Simulation summary

[r2SCAN molecular dynamics] Sb2Te3, recoiling Sb atom, tetradymite structure, bonded to 6 Te, 140-atom cell at 0 K, at r2SCAN+rVV10's lattice, kicked about 3° off [11-20], 43° from pointing at a bonded neighbour, on a line that passes 0.2 Å from the Sb atom 4.3 Å ahead (remark: not checked against measurements; from the kinematics of one head-on collision with a free atom): lowest H ion impact energy that can deliver the threshold recoil for any residual damage = 222 eV, lowest He ion impact energy that can deliver the threshold recoil for any residual damage = 58.7 eV, lowest B ion impact energy that can deliver the threshold recoil for any residual damage = 24.2 eV, lowest F ion impact energy that can deliver the threshold recoil for any residual damage = 15.5 eV, lowest Ar ion impact energy that can deliver the threshold recoil for any residual damage = 9.73 eV, lowest As ion impact energy that can deliver the threshold recoil for any residual damage = 7.68 eV
[r2SCAN molecular dynamics] GaP (space group F-43m), recoil event initiated on the gallium sublattice, T = 0 K, N = 144 atoms, CN = 4 (P), PKA direction [1 1 0.17], 28° off the PKA→P bond vector, impact parameter b = 0.5 Å to Ga 3.8 Å ahead (remark: not checked against measurements; the atoms were still rearranging at a trajectory's end; from the kinematics of one head-on collision with a free atom): lowest H ion impact energy that can deliver the threshold recoil for any residual damage = 609 eV, lowest He ion impact energy that can deliver the threshold recoil for any residual damage = 167 eV, lowest B ion impact energy that can deliver the threshold recoil for any residual damage = 73.6 eV, lowest F ion impact energy that can deliver the threshold recoil for any residual damage = 50.8 eV, lowest Ar ion impact energy that can deliver the threshold recoil for any residual damage = 36.9 eV, lowest As ion impact energy that can deliver the threshold recoil for any residual damage = 34.2 eV
[r2SCAN molecular dynamics] BN, recoiling N atom, hexagonal BN structure, bonded to 3 B, 192-atom cell at 0 K, at r2SCAN+rVV10's lattice, kicked about 3° off [11-20], 33° from pointing at a bonded neighbour, on a line that passes 0.1 Å from the N atom 2.5 Å ahead (remark: not checked against measurements; from the kinematics of one head-on collision with a free atom): lowest H ion impact energy that can deliver the threshold recoil for any residual damage = 124 eV, lowest He ion impact energy that can deliver the threshold recoil for any residual damage = 45.0 eV, lowest B ion impact energy that can deliver the threshold recoil for any residual damage = 31.6 eV, lowest F ion impact energy that can deliver the threshold recoil for any residual damage = 31.8 eV, lowest Ar ion impact energy that can deliver the threshold recoil for any residual damage = 40.5 eV, lowest As ion impact energy that can deliver the threshold recoil for any residual damage = 58.6 eV
[r2SCAN molecular dynamics] MgO (space group Fm-3m), recoil event initiated on the magnesium sublattice, T = 0 K, N = 184 atoms, CN = 6 (O), PKA direction [-1 0.09 0.76], 37° off the PKA→O bond vector, impact parameter b = 0.5 Å to Mg 2.9 Å ahead (remark: this method missed its lab check in oxides; the damage is inferred, as a replacement chain ran right across the periodic cell; from the kinematics of one head-on collision with a free atom): lowest H ion impact energy that can deliver the threshold recoil for any residual damage = 463 eV, lowest He ion impact energy that can deliver the threshold recoil for any residual damage = 146 eV, lowest B ion impact energy that can deliver the threshold recoil for any residual damage = 83.1 eV, lowest F ion impact energy that can deliver the threshold recoil for any residual damage = 71.9 eV, lowest Ar ion impact energy that can deliver the threshold recoil for any residual damage = 75.3 eV, lowest As ion impact energy that can deliver the threshold recoil for any residual damage = 95.7 eV